{"formula": "In3Se", "sg": "R-3m", "xc": "r2SCAN", "electron-phonon resistivity at 300 K [μΩ cm]": 29}
{"formula": "Ta2GaC", "sg": "R3m", "xc": "r2SCAN", "electron-phonon resistivity at 300 K [μΩ cm]": 16}
{"formula": "Rh2Sc3Mg3", "sg": "P-62m", "xc": "r2SCAN", "electron-phonon resistivity at 300 K [μΩ cm]": 36}
{"formula": "ZnPt2Ba2", "sg": "Immm", "xc": "PBEsol", "electron-phonon resistivity at 300 K [μΩ cm]": 34}
{"formula": "ordered Mg0.5Zn0.5Zr2", "sg": "P4/mmm", "xc": "PBEsol", "electron-phonon resistivity at 300 K [μΩ cm]": 87}
{"formula": "SnAlW3Nb3", "sg": "R3", "xc": "r2SCAN", "remark": "doubtful", "electron-phonon resistivity at 300 K [μΩ cm]": 126}
{"formula": "ordered YZrGe0.5Si0.5", "sg": "P4mm", "xc": "PBEsol", "electron-phonon resistivity at 300 K [μΩ cm]": 57}
{"formula": "AuNiTaTi", "sg": "P4mm", "xc": "r2SCAN", "electron-phonon resistivity at 300 K [μΩ cm]": 15}
{"formula": "Al4Pd2Zn", "sg": "Cmmm", "xc": "PBEsol", "electron-phonon resistivity at 300 K [μΩ cm]": 12}
{"formula": "LuLaH4", "sg": "P4/nmm", "case": "2 + 2 superlattice", "xc": "r2SCAN", "electron-phonon resistivity at 300 K [μΩ cm]": 22}
{"formula": "ZnRhPtTi", "sg": "I-4m2", "xc": "r2SCAN", "electron-phonon resistivity at 300 K [μΩ cm]": 11}
{"formula": "W4Ta", "sg": "I4/mmm", "experiment": "Ta0.2W0.8 (alloy, Im-3m): resistivity = 10.5 μΩ cm (polycrystal, powder metallurgy, read from smoothed curve)", "xc": "PBEsol", "electron-phonon resistivity at 300 K [μΩ cm]": 4}
{"formula": "dinickel silicide", "sg": "Pmmn", "case": "on the lattice of Ni2Ge", "experiment": "unstrained Ni2Si (orthorhombic, Pnma): resistivity = 25 μΩ cm (approximate)", "xc": "PBEsol", "electron-phonon resistivity at 300 K [μΩ cm]": 16}
{"formula": "GaNiLa", "sg": "C2/m", "xc": "r2SCAN", "electron-phonon resistivity at 300 K [μΩ cm]": 53}
{"formula": "ZrTiGe2Sb2", "sg": "P4mm", "xc": "r2SCAN", "electron-phonon resistivity at 300 K [μΩ cm]": 26}
{"formula": "W3V", "sg": "Fm-3m", "xc": "r2SCAN", "electron-phonon resistivity at 300 K [μΩ cm]": 4}
{"formula": "dititanium nitride", "sg": "P-3m1", "case": "on the lattice of Hf2N", "xc": "r2SCAN", "remark": "doubtful: a control may not isolate what it is meant to, or may not be quite as described", "electron-phonon resistivity at 300 K [μΩ cm]": 80}
{"formula": "cobalt digermanide", "sg": "Pnnm", "experiment": "CoGe2 (phase not stated): resistivity = 35 μΩ cm", "xc": "r2SCAN", "electron-phonon resistivity at 300 K [μΩ cm]": 30}
{"formula": "Y3CuIn2Al3", "sg": "P-62m", "xc": "r2SCAN", "electron-phonon resistivity at 300 K [μΩ cm]": 36}
{"formula": "AlB2-type hafnium diboride", "experiment": "resistivity = 10 μΩ cm", "xc": "PBEsol", "remark": "doubtful: two programs disagree under PBEsol", "electron-phonon resistivity at 300 K [μΩ cm]": 5}
{"formula": "Al3Ga2IrSc3", "sg": "P-62m", "xc": "PBEsol", "electron-phonon resistivity at 300 K [μΩ cm]": 29}
{"formula": "Y2Cu3In", "sg": "Cm", "xc": "PBEsol", "electron-phonon resistivity at 300 K [μΩ cm]": 53}
{"formula": "InPdTa", "sg": "Cmcm", "xc": "PBEsol", "electron-phonon resistivity at 300 K [μΩ cm]": 34}
{"formula": "Mo2ZrC2", "sg": "Immm", "xc": "PBEsol", "electron-phonon resistivity at 300 K [μΩ cm]": 34}